compound & system & theory & remark & oxygen 1s ionisation energy referred to the adsorbate-free surface's vacuum level after calibration against a single measured line [eV] & O 1s chemical shift referenced to the substrate's own O 1s line [eV] \\
\hline
dehydrated amorphous SiO$_{2}$ surface exposing strained silicon atoms and bearing 1.4 free OH groups per square nanometer & surface O atom (bonded to H and Si; donating an H bond to O; 2.5 Å below the adsorbate-free surface's top heavy atom) beside reacted acetic acid (split into C2H3O2 (on Si) and H (on O)), θ = 0.69 nm⁻² & PBEsol ΔSCF on r2SCAN+rVV10 geometries & its lab check passed, but had no case like this; one small patch, and a learned potential made the glass; the surface is metastable, as it has a lower form; other products may be lower & 537.78 & -0.39 \\